Calculated properties

## SrY [P-3m1]
DFT (r2SCAN) results
weighted surface energy of the Wulff shape: 0.53 J m⁻²
area fraction of the dominant facet family in the Wulff shape: 33 %
flatness of the equilibrium crystal shape: 1
crystal elongation from the Wulff construction: 1.03
sphericity of the equilibrium crystal shape: 0.94
formation energy E_f of 5 nm NPs: 0.307 eV per atom

## ZnInAsTe [R3m, rhombohedral]
hybrid DFT (HSE06) results
calculated bandgap energy: 0.94 eV

## half-Heusler LiMgBi, (331) surface
DFT (r2SCAN) results
surface formation energy: 0.48 J m⁻²

## Ta₅W₂ [R3̄m, rhombohedral], (101̄7) surface
r2SCAN+rVV10 results
surface formation energy: 3.18 J m⁻²

## Cd₂GeSe₄ [I4̄2m, tetragonal], (101) surface
the study of adsorption in HSE06+D4 (starting from r2SCAN's structures) results
ΔE_ads of H (HSE06-D4): 0.96 eV

## Al₃Se₂S₂ [C2/m, monoclinic]
r2SCAN+rVV10 results
remark: with most of the surface rearranged
crystal elongation from the Wulff construction: 1.28
flatness of the equilibrium crystal shape: 1.19
area fraction of the dominant facet family in the Wulff shape: 38 %
weighted surface energy of the Wulff shape: 0.289 J m⁻²
formation energy E_f of 5 nm NPs: -0.874 eV per atom
sphericity of the equilibrium crystal shape: 0.88

## GeAs₂Se₄ [R3̄m, rhombohedral], C interstitial defect
r2SCAN+rVV10, against HSE06's band edges results
donor ionization energy: 0.59 eV
acceptor energy level EA measured from the top of the valence band: 0.29 eV
deepest defect level measured from the nearest band edge: 0.29 eV

## Cu₄Zn₅ [P4/mmm, tetragonal]
r2SCAN+rVV10 results
formation enthalpy: -0.05 eV per atom